Computed values

[PET-OMat-S (machine-learned potential)] Ba2SrGe6 (Immm, orthorhombic): shear modulus (Hill average) = 17.01 GPa, Young's modulus (Hill average) = 43.24 GPa, Poisson's ratio (Hill average) = 0.271, longitudinal speed of sound in a polycrystal = 3.381 km/s, transverse speed of sound in a polycrystal = 1.896 km/s, elastic Debye temperature = 199.7 K
[MACE-MPA-0 (machine-learned potential)] V2GaC (R3m, rhombohedral): shear modulus (Hill average) = 83.53 GPa, Young's modulus (Hill average) = 214.1 GPa, elastic constant C11 = 307.1 GPa, elastic constant C12 = 113.8 GPa, elastic constant C13 = 115.8 GPa, elastic constant C33 = 197.5 GPa
[SevenNet-0 (machine-learned potential)] HfZr5Sn2Ge (Amm2): shear modulus (Hill average) = 19.77 GPa, Young's modulus (Hill average) = 55.75 GPa, highest zone-centre vibration of the computed cell = 227.2 cm⁻¹, energy of mixing from Hf6Sn2Ge and Zr6Sn2Ge in the P-62m structure = -6.312 meV/atom, Poisson's ratio (Hill average) = 0.410, longitudinal speed of sound in a polycrystal = 4.066 km/s
[LDA] ordered Cd0.5Hg0.5Se0.25Te0.75 (P-4m2, tetragonal): shear modulus (Hill average) = 14.74 GPa, Young's modulus (Hill average) = 40.14 GPa, elastic constant C11 = 72.50 GPa, elastic constant C12 = 30.85 GPa, elastic constant C13 = 42.18 GPa